First-principles data

pair of identically oriented H-WTe$_2$ monolayers gliding over each other from AbA BcB to AbA CaC stacking, sites lettered from the bottom, anions in capitals
functional: LDA
remark: not checked against measurements
shear-type domain boundary energy (Frenkel-Kontorova): 1.081 eV/nm
energy per unit length of a tensile strain soliton (FK model): 1.661 eV/nm
width of a tensile stacking boundary according to the Frenkel-Kontorova model: 5.20 nm